DFT results

According to r2SCAN, orthorhombic Al5RuMn2 in Imm2 (remark: doubtful: it includes the strain energy of another functional's geometry) has a mixing energy relative to Mn3Al5 and Ru3Al5 in the P4/mmm structure of -1.613 meV/atom.